DFT results

crystal  case  theory  remark  ¹⁷O quadrupolar coupling constant C_Q [MHz]
low-density amorphous structure of InGaZnO4 at 4.75 grams per cubic centimetre  O atom (bonded to 1 In and 2 Zn; 3.26 Å from the defect) at an O vacancy holding one H (charge +1; as H on metal; the missing O was bonded to 1 In, 1 Ga and 1 Zn; nearest metals Zn at 1.8 Å, Ga at 2.2 Å, In at 2.2 Å, Ga at 3.2 Å and Zn at 3.7 Å)  HSE06 on r²SCAN geometries  such values missed their lab check; a learned potential made the glass  5.91